According to PBEsol, Mo2Ru3Ni (space group #187) has a heat of formation of 0.1 eV atom⁻¹. According to PBEsol, CdHg4S5 (space group I-4) has a heat of formation of -0.3 eV atom⁻¹. At the PBEsol level, Hf2ZrSiC4 (space group #156) shows a heat of formation of -0.2 eV atom⁻¹. According to rMS-RPBEl, Cr6RuPd (space group Pm-3) (remark: doubtful: it includes the strain energy of another functional's geometry) has a heat of formation of 0.3 eV atom⁻¹. At the LDA level, U3RuRh2Sn3 (space group P-6) (remark: doubtful: it includes the strain energy of another functional's geometry) shows a heat of formation of -0.3 eV atom⁻¹. According to PET-OMat-S (machine-learned potential), MgLi2SiS4 (space group #121) has a heat of formation of -1.2 eV atom⁻¹. At the r2SCAN level, HfVO4 (space group #14) shows a heat of formation of -3.1 eV atom⁻¹. According to HSE06, CdHgZn2Te4 (space group #8) has a heat of formation of -0.5 eV atom⁻¹.